DFT results

At the vdW-DF level, In_{Cd} in Ca2CdBi2 (#36) (1 out of 6) (remark: doubtful: it includes the strain energy of another functional's geometry) shows a substitution energy E_sub of 0.6 eV.
According to OFR2, Sb_{Nb} in A15 Nb3Sn (1 out of 24) (remark: doubtful: it includes the strain energy of another functional's geometry) has a substitution energy E_sub of 0.4 eV.
At the DFT (PBEsol) level, the (11-20) face of MoNi2Si3 (#160) (slab thickness = 5.6 Å) shows a WF of 4.6 eV.
According to HSE12, the (001) face of MgH2OCl2 (#62) (slab thickness = 11.3 Å) has a theoretical energy gap of 4.2 eV.